With r²SCAN on r²SCAN+rVV10 geometries, we obtain for bulk anatase (I41/amd) TiO2 (remark: not checked against measurements; these methods wrongly put other TiO2 phases below rutile) an energy with the rutile-structured bulk (P42/mnm) taken as zero of -42.5 meV per cation.